Crystal & Case & Method & Remark & Result \\
\hline
clean (111) surface of copper & reaction C4H7O2* → C3H7* + CO2 at a full inhibitor layer of butanoic acid (bound by nPrCOOH → C4H7O2* + ½ H2; 6.1 per nm²), supercell area of 1.48 nm² & rev-vdW-DF2//r2SCAN+rVV10 & r2SCAN+rVV10 missed its lab check on layers' densities and losses & activation barrier 2.75 eV; reaction energy (to the separated products) 1.92 eV \\
O-bound bis(tert-butylimido)(dimethylamido)molybdenum fragment from the reaction of Mo(NtBu)2(NMe2)2 with surface O-H (byproduct HNMe2) on amorphous Ta$_{2}$O$_{5}$ having 4.7 OH per nm² & reaction Mo(NtBu)2(NMe2)* + H2 → MoH(NtBu)(NHtBu)(NMe2)*, supercell area of 1.27 nm² & HSE06-D3(BJ)//r2SCAN+rVV10 & not checked against measurements; one patch of a glass that a learned potential made; the reference surface relaxed to a lower form; the slab has a lower form & activation barrier (from the adsorbed state) 1.48 eV; transition-state energy (relative to the separated reactants) 1.40 eV; reaction energy (from the separated reactants to the adsorbed products) -0.19 eV \\
clean c-TaN(100), distorted & reaction MoO2Cl2 → MoOCl2* + O* at a full inhibitor layer of aniline (bound by aniline → C6H6N* + ½ H2; 3.9 per nm²), supercell area of 1.54 nm² & optB88-vdW//r2SCAN+rVV10 & not checked against measurements; from a constrained structure, not a true saddle; its electronic state is in doubt; other bonds change too; the adsorbed precursor is ionized, so this holds only at about one per cell; the ideal slab's distortion is peculiar to this cell & activation barrier (from the adsorbed state) 0.49 eV \\
TiN(111), with a full layer of O in the places of the next N, and H on one O in three, carrying the product of O-H* + CoCp(CO)2 → O-Co(CO)2* + CpH & reaction Co(CO)2* + H2 → CoH(CO)2* + H* (with that H on an atom that held the fragment), 0.93 nm² cell & RPBE//r2SCAN+rVV10 & not checked against measurements; includes a rearrangement of the surface; the precursor's own reaction is doubtful & activation barrier (from the adsorbed state) 0.52 eV \\
non-crystalline SiO$_{2}$ with 4.1 surface OH groups per square nanometer & reaction O-H* + Co(iPr-amd)2 → O-Co(iPr-amd)* + HiPr-amd (Co(iPr-amd)2 = bis(N,N'-diisopropylacetamidinato)cobalt), supercell area of 1.45 nm² & rev-vdW-DF2//r2SCAN+rVV10 & r2SCAN+rVV10 missed its lab check on barriers; from a constrained structure, not a true saddle; one patch of a glass that a learned potential made; the slab has a lower form & activation barrier (from the adsorbed state) 0.60 eV; transition-state energy (relative to the separated reactants) -0.75 eV \\
hydroxylated monoclinic HfO$_{2}$($\bar{1}$11) slab with a terminal OH density of 2.3 nm⁻² and a bridging OH density of 2.3 nm⁻² & reaction O-H* + HfCp(NMe2)3 → O-Hf(C5H5)(NMe2)2* + HNMe2 (HfCp(NMe2)3 = (cyclopentadienyl)tris(dimethylamido)hafnium), supercell area of 1.31 nm² & optB88-vdW//r2SCAN+rVV10 & r2SCAN+rVV10 missed its lab check on barriers; a lower path may exist & activation barrier (from the adsorbed state) 0.16 eV; transition-state energy (relative to the separated reactants) -1.24 eV \\
β-Si3N4(0001) with 6.0 OH and 6.0 NH per nm², carrying the product of Mo(cht)(CO)3 → Mo(cht)(CO)2* + CO & reaction Mo(cht)(CO)2* + H2 → MoH(CO)2(cht·H)*, supercell area of 1.50 nm² & HSE06-D3(BJ)//r2SCAN+rVV10 & not checked against measurements; an approximate top, which may be no true saddle; the precursor's own reaction is doubtful; the slab has a lower form & activation barrier (from the adsorbed state) 1.38 eV; transition-state energy (relative to the separated reactants) 1.29 eV \\
clean (10$\bar{1}$0) surface of ruthenium & reaction [C6H6N]* + MoCl5 → Cl* + [C6H6N]MoCl4* at a full inhibitor layer of aniline (bound by aniline → C6H6N* + ½ H2; 3.3 per nm²), supercell area of 0.92 nm² & rev-vdW-DF2//r2SCAN+rVV10 & not checked against measurements; its electronic state is in doubt; r2SCAN+rVV10's magnetism here may be an artefact; the adsorbed precursor is ionized, so this holds only at about one per cell & activation barrier (from the adsorbed state) 0.72 eV \\